Calculated properties

BaFe2O6Sn (space group P4/mmm) (pressure: 1.5 GPa) was studied in GGA-PBEsol, where its calculated band-gap energy equals 0.00 eV.

Al2AsP (space group Pmn2_1) was studied in GW (G0W0@PBE), where its calculated band-gap energy equals 2.42 eV.

AsCu4P3Zn4 (space group P-43m) ((001)-plane biaxial strain: +1.5%) was studied in PET-OMAD-S (machine-learned potential), where its V/N equals 15.1 Å^3/atom.

MnVAs2Br2 (space group Pm) (at 0.5 GPa) was studied in GGA-PBEsol, where its V/N equals 19.9 Å^3/atom.

Al2AsGa4P5 (space group Pmm2) (uniaxial strain ε = -1.5% along [010]) was studied in PBE0@PBE, where its calculated band-gap energy equals 2.61 eV.

manganese monosulfide (space group R-3m) (+3% (10-10) biaxial strain, out-of-plane dimension fixed) was studied in GGA-PBEsol, where its mean nearest-neighbour (NN) spacing equals 2.542 Å, its shortest S–X distance (X in the first shell) equals 2.542 Å and its maximum first-shell bond length around sulfur equals 2.580 Å.

Within GGA-PBE, a freestanding sheet of Cl4PbSn (uniaxial strain εxx = +1%, x ∥ shortest lattice vector) is found to have an ionization energy of 6.82 eV.

Within r²SCAN, chromium disilicide (space group P6_422) is found to have a calculated minimum vertical band gap of 0.787 eV. Measurements on it find a smallest direct gap of 0.67 eV (optical absorption).